Simulation summary

Within CCSD(T)//ωB97X-D3(BJ), the dipolar dissociation (DD) channel e⁻ + ZrCl3(NH2) → Cl⁻ + [ZrCl2(NH2)]⁺ + e⁻ (gas phase) (remark: not checked against measurements) is found to have an Eth (thermochemical, 0 K) of 8.59 eV. Within CCSD(T)//ωB97X-D3(BJ), the gas-phase ion-pair formation e⁻ + AlMe(OiPr) → AlMe⁺ + OiPr⁻ + e⁻ (remark: not checked against measurements) is found to have an Eth (thermochemical, 0 K) of 9.48 eV. Within PBE0-D3(BJ)//ωB97X-D3(BJ), the gas-phase dissociative ionization e⁻ + CoCl2(AsH3) → CoCl2 + AsH3⁺ + 2 e⁻ (remark: not checked against measurements) is found to have an Eth (thermochemical, 0 K) of 10.30 eV. the gas-phase dissociative ionization e⁻ + Sb(SiMe3)2 → Sb(SiMe3) + SiMe3⁺ + 2 e⁻ was studied in CCSD(T)//ωB97X-D3(BJ) (remark: not checked against measurements), where its Eth (thermochemical, 0 K) equals 8.73 eV. Within PBE0-D3(BJ)//ωB97X-D3(BJ), the gas-phase dissociative electron attachment e⁻ + Co(CO)2(NO)(CNMe) → Co(CO)2(CNMe) + NO⁻ (CNMe: methyl isocyanide) (remark: not checked against measurements) is found to have an Eth (thermochemical, 0 K) of 1.66 eV. the gas-phase ion-pair formation e⁻ + PH(NH2) → PH⁺ + NH2⁻ + e⁻ was studied in CCSD(T)//ωB97X-D3(BJ) (remark: not checked against measurements; a structure keeps a stray imaginary mode), where its Eth (thermochemical, 0 K) equals 12.63 eV. the gas-phase dissociative ionization e⁻ + RhHCl → RhH⁺ + Cl + 2 e⁻ was studied in B2GP-PLYP-D3(BJ)//ωB97X-D3(BJ) (remark: not checked against measurements), where its Eth (thermochemical, 0 K) equals 11.63 eV. Within B2GP-PLYP-D3(BJ)//ωB97X-D3(BJ), the gas-phase dissociative ionization e⁻ + i-C3F7I → CF3CFICF2⁺ + F + 2 e⁻ (parent molecule: heptafluoro-2-iodopropane) (remark: this method's mean absolute error is over its lab check's limit) is found to have an Eth (thermochemical, 0 K) of 13.41 eV.